Calculated properties

[r2SCAN+rVV10] InSb3Se6 (P21/m), (10-3) surface: surface energy per unit area = 0.3 J m⁻²